PtBrCl (space group Cc), under biaxial strain of +0.5% in the (010) plane / HSE06@PBE / calculated minimum direct energy gap: 2.576 eV